DFT results

MS-B86bl run on plutonium(010) slab (space group Fddd), 6.9 Å thick finished: work function = 2.9 eV
r²SCAN+SOC run on InRu4Hf5(110) slab (space group P4/mmm), 4.5 Å thick finished: work function = 4.2 eV